DFT results

Task: estimate the DFT-HSE06 result for the (100) Y4CSn2 surface in I4/mmm, #139 (11.8 Å thick film).
Answer: vacuum work function 3.26 eV

Task: estimate the HSE12s result for the (10-11) VMo6 surface in R-3m, #166 (7.5 Å thick film).
Answer: vacuum work function 4.04 eV

Q: What does DFT-HSE06 give for a slab cut parallel to the (110) plane of ordered In0.5Ga0.5Bi (~13 Å thick, indexed on the ordered crystal's axes, outermost Bi replaced by Sb)?
A: The vacuum work function is 4.17 eV.

Task: estimate the WC result for the (010) Fe3CoNi6 surface in P21/m, #11 (6.0 Å thick film).
Answer: vacuum work function 4.78 eV